Computed values

With rev-vdW-DF2, we obtain for AlH(CH3)2F/Al3Ta(110) (Al-terminated) a net Bader charge on the adsorbate of -0.94 e, a work function change on adsorption (one adsorbate per 1.4 nm²) of 0.22 eV and a highest harmonic wavenumber of the adsorbate of 3002 cm-1. Calculations on SiH4 on acac-precovered Ru(0001) (1.9 acac/nm²) (1.59 nm² cell, acac: acetylacetonate) with rev-vdW-DF2 (remark: an adsorbed state may be short-lived; it may split as it lands) yield a net Bader charge on the adsorbate of 0.13 e, a work function change on adsorption of -0.08 eV and a highest harmonic wavenumber of the adsorbate of 2192 cm-1. With r2SCAN+rVV10, we obtain for adsorbed H2O2 on clean Pnma NiSi(010), with b the shortest cell edge (associative (non-dissociative) adsorption at 0.89 nm⁻²) (remark: the thin slab distorts; the surface is metastable, as it has a lower form; at best metastable, as a reacted form is lower in r2SCAN+rVV10) a net Bader charge on the adsorbate of -0.24 e and a work function change on adsorption of 0.04 eV. Calculations on adsorbed O3 on alpha-cristobalite SiO2(101), 4.9 single SiOH/nm² (associative (non-dissociative) adsorption at 0.61 nm⁻²) with r2SCAN+rVV10 yield a net Bader charge on the adsorbate of 0.00 e and a vacuum level shift on adsorption of -0.13 eV. Calculations on the SiH2N(CH3)2/Mo(110) adsorption system with rev-vdW-DF2 yield a net Bader charge on the adsorbate of -0.43 e, a work function change on adsorption (one adsorbate per 1.12 nm²) of -0.65 eV and a highest harmonic wavenumber of the adsorbate of 2995 cm-1. With rev-vdW-DF2, we obtain for atomic C on O-precovered Rh(211) (19.7 O/nm²) (simulation cell of 1.07 nm² in the surface plane) (remark: the surface itself rearranges; the layer rearranges into a higher form than its reference, and a lower one may exist; an adsorbed state may be short-lived; may include a further rebuilding of the surface) a net Bader charge on the adsorbate of -0.56 e, a work function change on adsorption of 0.09 eV and a highest harmonic wavenumber of the adsorbate of 646 cm-1. With r2SCAN+rVV10, we obtain for aniline adsorbed on Si(111), with one CH3 on each top Si atom (coverage 0.87 per nm², intact) a net Bader charge on the adsorbate of 0.02 e and a vacuum level shift on adsorption of 0.27 eV. With r2SCAN+rVV10, we obtain for H2O adsorbed on bare Cu(110) (coverage 0.93 per nm², intact) a net Bader charge on the adsorbate of 0.00 e and a work function change on adsorption of -0.21 eV. Calculations on PH3/Ir(111), clean surface (associative (non-dissociative) adsorption at 0.98 nm⁻²) with r2SCAN+rVV10 (remark: at best metastable, as a reacted form is lower in r2SCAN+rVV10) yield a net Bader charge on the adsorbate of 0.36 e and a work function change on adsorption of -0.85 eV. Calculations on 1,2,4-triazole adsorbed on Si0.5Ge0.5(100)-(2×1), with one H on each dimer atom (coverage 0.82 per nm², intact) with r2SCAN+rVV10 (remark: one random arrangement of the alloy) yield a net Bader charge on the adsorbate of 0.00 e and a vacuum level shift on adsorption of -0.55 eV. With r2SCAN+rVV10, we obtain for MgCp2 adsorbed on chlorinated monoclinic HfO2(-111), with 2.3 terminal Cl and 6.9 bridging Cl per nm² (associative (non-dissociative) adsorption at 0.76 nm⁻²) a net Bader charge on the adsorbate of 0.03 e and a vacuum level shift on adsorption of -0.13 eV. With r2SCAN+rVV10, we obtain for NF3 adsorbate on a clean bixbyite Y2O3(111) slab (associative (non-dissociative) adsorption at 0.52 nm⁻²) (remark: at best metastable, as a reacted form is lower in r2SCAN+rVV10) a net Bader charge on the adsorbate of -0.04 e and a vacuum level shift on adsorption of -0.13 eV. With r2SCAN+rVV10, we obtain for HfCl4/monolayer MoS2, freestanding (associative (non-dissociative) adsorption at 0.72 nm⁻²) a net Bader charge on the adsorbate of -0.01 e and a vacuum level shift on adsorption of 0.04 eV. With r2SCAN+rVV10, we obtain for NH2 on the bare TiN(100) surface (associative (non-dissociative) adsorption at 0.86 nm⁻²) a net Bader charge on the adsorbate of -0.56 e, a work function change on adsorption of 0.07 eV and a magnitude of the adsorbate's Hirshfeld spin moment of 0.00 μB. With r2SCAN+rVV10, we obtain for SiCl4 on hydroxylated α-Al2O3 (1-102) with 4.1 on-top OH and 4.1 bridging OH groups per nm² (associative (non-dissociative) adsorption at 0.82 nm⁻²) (remark: at best metastable, as a reacted form is lower in r2SCAN+rVV10) a net Bader charge on the adsorbate of -0.03 e and a vacuum level shift on adsorption of 0.46 eV.